Calculated properties

[HSE06 hybrid DFT] tin germanide (Sn7Ge) (Cm, #8), at 4 GPa: DOS within ~0.2 eV of EF = 0.023 states/eV per atom
[vdW-DF] LaNi2B2C (I4/mmm): DOS within ~0.2 eV of EF = 0.378 states/eV per atom
[r2SCAN meta-GGA] tungsten digermanide (WGe2) (P6222, #180): DOS within ~0.2 eV of EF = 0.244 states/eV per atom
[vdW-DF-cx] tungsten oxytribromide (WOBr3) (C2/m, #12), +2% uniaxial strain along [100]: DOS within ~0.2 eV of EF = 0.986 states/eV per atom, strain energy = 0.679 meV/atom, σ (uniaxial, tension positive) = 0.395 GPa
[DFT-LDA] barium manganese nitride (BaMnN3) (Cmcm, #63) (remark: doubtful: the average over energy may be far from the value at the Fermi level itself, and can even change the other way): DOS within ~0.2 eV of EF = 0.477 states/eV per atom
[MS-B86bl] titanium zirconium molybdenum nitride (TiZr2MoN4) (P3m1, #156), on the lattice of TiNb2MoN4: DOS within ~0.2 eV of EF = 0.487 states/eV per atom, degree of spin polarisation around EF = 3.51 %, largest local spin magnetic moment μ_spin = 0.482 μ_B
[SG4] Cd-Al compound Cd2Al (Cmmm, #65), on the lattice of Zn2Al: DOS within ~0.2 eV of EF = 0.283 states/eV per atom
[DFT (PBEsol)] AuSnSb2 (Cmmm): DOS within ~0.2 eV of EF = 0.459 states/eV per atom, average electron speed at the Fermi level = 9.368 10⁵ m/s
[DFT (PBEsol)] In3O2 (R-3m): DOS within ~0.2 eV of EF = 0.355 states/eV per atom
[HSE06 hybrid DFT] Sr-Ni-Cu compound SrNiCu2 (R3m, #160): DOS within ~0.2 eV of EF = 0.344 states/eV per atom, average electron speed at the Fermi level = 7.077 10⁵ m/s, GH = 24.89 GPa, modulus of elasticity (Hill average) = 65.35 GPa, C11 = 133.5 GPa, C12 = 52.26 GPa
[HSE06 hybrid DFT] palladium boride (Pd2B) (Pnnm, #58), +1% uniaxial strain along [001]: DOS within ~0.2 eV of EF = 0.212 states/eV per atom, strain energy = 0.714 meV/atom, σ (uniaxial, tension positive) = 1.575 GPa
[AM05] Rh2As (Fm-3m): DOS within ~0.2 eV of EF = 0.350 states/eV per atom, average electron speed at the Fermi level = 7.957 10⁵ m/s
[r2SCAN meta-GGA] Sr-Hg-In compound SrHg2In2 (I4/mmm, #139): DOS within ~0.2 eV of EF = 0.355 states/eV per atom
[DFT (PBEsol)] Li-Ti-Zn-Ga compound LiTiZnGa (Pmmm, #47), on the lattice of MgTiZnGa: DOS within ~0.2 eV of EF = 0.626 states/eV per atom, average electron speed at the Fermi level = 3.516 10⁵ m/s, isotropically averaged Drude plasma energy = 3.954 eV, orientationally averaged ρλ figure of merit = 13.50 10⁻¹⁶ Ω m²
[DFT (PBEsol)] copper zinc lead sulfide (Cu2ZnPbS4) (I-4, #82): DOS within ~0.2 eV of EF = 0.286 states/eV per atom
[r²SCAN+SOC] RuPt2RhAl2 (P-4m2): DOS within ~0.2 eV of EF = 0.991 states/eV per atom
[DFT-LDA] Zn-Ni-Au compound Zn4NiAu (P4/mmm, #123): DOS within ~0.2 eV of EF = 0.296 states/eV per atom
[r2SCAN meta-GGA] Si3C (P-3m1, #164), +3% uniaxial strain along [11-20]: DOS within ~0.2 eV of EF = 0.139 states/eV per atom, strain energy = 6.907 meV/atom, σ (uniaxial, tension positive) = 4.953 GPa
[AM05] VCr2 (Fd-3m): DOS within ~0.2 eV of EF = 1.368 states/eV per atom
[WC] Hf-Zr-Co compound HfZrCo4 (F-43m, #216): DOS within ~0.2 eV of EF = 1.304 states/eV per atom
[DFT (PBEsol)] Hf4RhZn (P4/mmm): DOS within ~0.2 eV of EF = 0.614 states/eV per atom, GH = 62.81 GPa, modulus of elasticity (Hill average) = 163.5 GPa, C11 = 216.2 GPa, C12 = 102.4 GPa, C13 = 109.1 GPa
[r²SCAN+rVV10] V-Pd compound V3Pd (Pm-3n, #223), on the lattice of V3Ni: DOS within ~0.2 eV of EF = 1.449 states/eV per atom
[TPSS] La-Pt-Al compound LaPtAl3 (I4mm, #107), on the lattice of SrPtAl3: DOS within ~0.2 eV of EF = 0.518 states/eV per atom
[DFT (PBEsol)] Ru-Rh-Al compound RuRh2Al3 (P4/mmm, #123): DOS within ~0.2 eV of EF = 0.270 states/eV per atom, GH = 122.9 GPa, modulus of elasticity (Hill average) = 309.6 GPa, C11 = 376.6 GPa, C12 = 131.5 GPa, C13 = 134.1 GPa